Computed values

According to BEEF-vdW, the (101) face of Nb2VSi2 (space group P4/mbm) (thickness t = 12.4 Å) has an electron work function of 4.18 eV.
According to DFT-r2SCAN, the (10-11) face of Pd6Ga8Al (space group R-3) (thickness t = 11.7 Å) has an electron work function of 4.41 eV.
According to DFT-r2SCAN, the (10-10) face of Bi2SbTe (space group R-3m) (thickness t = 8.0 Å) has an electron work function of 4.38 eV.
According to HSE12s, the (100) face of FeCo3Ni2 (space group C2/m) (thickness t = 10.4 Å) (remark: doubtful: the run may have ended in a false, metastable or unconverged electronic or spin state) has an electron work function of 3.68 eV.
At the DFT-PBEsol level, the (10-10) surface of La3Pd2CuAl3 (space group P-62m) (6.3 Å film) shows an electron work function of 2.66 eV.
According to rMS-RPBEl, the (10-11) face of Y4Ir2Pd (space group R-3m) (thickness t = 8.2 Å) has an electron work function of 2.56 eV.
At the DFT-PBEsol level, the (11-20) face of Hf2NiCu3Al2 (space group P3m1) (thickness t = 8.3 Å) shows an electron work function of 4.57 eV.
At the DFT-HSE06 level, a slab cut parallel to the (001) plane of Mg3PtPd (~9 Å slab cut parallel to {110} of the tetragonal parent structure, with Zn occupying the outermost Mg sites) shows an electron work function of 4.53 eV.
At the DFT-r2SCAN level, the (11-20) face of Nb2V2CN3 (space group P3m1) (thickness t = 5.8 Å) shows an electron work function of 3.83 eV.
According to DFT-PBEsol, the (0001) face of TiRh3 (space group P6_3/mmc) (thickness t = 10.8 Å) has an electron work function of 4.80 eV.
At the DFT-r2SCAN level, the (110) face of MnCoGa (space group I4mm) (thickness t = 10.4 Å) shows an electron work function of 4.57 eV.
According to DFT-r2SCAN, the (100) face of Fe4Pt3Pd2 (space group C2/m) (thickness t = 8.0 Å) has an electron work function of 4.50 eV.
According to N12, the (100) face of URu2Si2 (space group I4/mmm) (thickness t = 8.2 Å) (remark: not the ground state) has an electron work function of 4.03 eV.
According to DFT-PBEsol, the (10-10) face of Cu2Al (space group P-3m1) (thickness t = 7.1 Å) (remark: doubtful: the cells may differ in a second way, such as a distortion that only some of them made, so their differences needn't come from the stated change) has an electron work function of 4.46 eV.
According to DFT-HSE06, the (110) face of Ti3Rh2Pd (space group P4/mmm) (thickness t = 6.1 Å) has an electron work function of 4.17 eV.
According to MS-PBEl, the (001) surface of ZrTiSb2 (space group P21) (11.0 Å film) has an electron work function of 3.78 eV.
At the DFT-PBEsol level, the (11-20) face of CoPd3Ni3 (space group R3m) (thickness t = 5.2 Å) shows an electron work function of 4.79 eV.
According to DFT-r2SCAN, the (010) face of Ba2SrPd (space group Immm) (thickness t = 9.1 Å) has an electron work function of 2.28 eV.
According to r2SCAN+D3(BJ), the (0001) face of RhZn2Ga (space group P6_3/mmc) (thickness t = 7.9 Å) has an electron work function of 4.26 eV.
At the DFT-PBEsol level, Bi_Te in a sheet of MoSeTe (1 out of 12) shows an electron work function of 4.76 eV.
According to DFT-HSE06, the (001) face of PdIn (space group P2_13) (thickness t = 7.8 Å) has an electron work function of 4.35 eV.
According to DFT-r2SCAN, the (010) face of Mn (space group Cmcm) (thickness t = 13.7 Å) has an electron work function of 4.71 eV. As measured, Mn (I-43m) has a work function of 4.1 eV (photoelectric).
According to DFT-PBEsol, the (001) face of NiAu2 (space group C2/m) (thickness t = 6.7 Å) has an electron work function of 5.09 eV.
According to DFT-HSE06, As_Se (next to 1 Mo and 2 Ti) in a sheet of TiMoSe4 (x_As = 6.25%) has an electron work function of 5.48 eV.
At the DFT-PBEsol level, the (010) face of Y3FeAg (space group P2_1/m) (thickness t = 7.6 Å) shows an electron work function of 2.98 eV.
According to DFT-HSE06, the (001) face of TiRh2 (space group Pnma) (thickness t = 15.6 Å) has an electron work function of 4.41 eV.
At the DFT-PBEsol level, the (0001) face of Sc3Zr (space group P6_3/mmc) (thickness t = 10.1 Å) shows an electron work function of 3.75 eV.
According to DFT-r2SCAN, the (001) face of Ti2ZnO (space group Cmcm) (thickness t = 6.2 Å) has an electron work function of 3.58 eV.
According to TM, the (100) surface of Y5TeSe5 (space group C2/m) (12.2 Å film) has an electron work function of 3.26 eV.
At the DFT (LDA) level, the (100) face of WRhNi6 (space group I4/mmm) (thickness t = 3.6 Å) (remark: doubtful) shows an electron work function of 5.05 eV.
According to r2SCAN+rVV10, the (10-10) face of TaW6 (space group R-3) (thickness t = 10.3 Å) has an electron work function of 4.68 eV.
At the DFT-r2SCAN level, the (100) surface of In4GaTe4Se (space group Imm2) (6.4 Å film) shows an electron work function of 4.71 eV.